crystal, symmetry, system, functional, remark, result
TiC (titanium(IV) carbide), Fm-3m, "Fe diffusing by the vacancy mechanism, occupying the C lattice site, associated with a missing C atom", PBEsol on r2SCAN geometries, the same calculation in r2SCAN missed its lab check; a lower path may be missing, diffusion activation energy at constant vacancy concentration 1.82 eV
(101) surface of α-cristobalite SiO2 with 4.9 Q³ silanols/nm², -, "band of the O-H stretch of OH bonded to Hf and Si (one mode per cell) at the reacting site before the step O-Hf(OMe)3* → O-HfH(OMe)2* + H2C=O (earlier: Hf(OMe)4 monomer binds at O-H and loses OMe as MeOH), computational cell 1.6 nm² in area", GGA-PBEsol, such values missed their lab check in r2SCAN+rVV10, harmonic vibrational frequency 3490 cm^-1
amorphous oxide of Ga and Zn in the atomic ratio 1:2, -, "O atom (bonded to 1 Ga and 2 Zn; 3.36 Å from the defect) at interstitial H (charge -1; as H on metal; nearest metals Zn at 1.7 Å, Ga at 1.7 Å, Zn at 2.7 Å, Zn at 3.0 Å and Zn at 3.1 Å)", HSE06 on r2SCAN geometries, such values missed their lab check; a learned potential made the glass; usually not the lowest form at this charge, ¹⁷O quadrupole coupling C_Q (eQV_zz/h) 5.54 MHz
ordered In0.25Al0.75As, P-43m, "point defect Ru_In, alloy with an ordered atomic arrangement", DD-RSH-CAM, -, ZPL (h⁺ capture at q = -1) 1.38 eV; lattice relaxation energy for hole capture by the -1 charge state 0.23 eV; average phonon energy ⟨ħω⟩ for hole trapping at a defect of charge -1 28 meV; lower bound on the Huang–Rhys factor S for hole capture in charge state -1 8.3; crossing-point barrier for nonradiative multiphonon hole capture by the center in charge state -1 1.41 eV; photoluminescence peak energy for radiative recombination of a valence-band hole with the defect in charge state -1 1.15 eV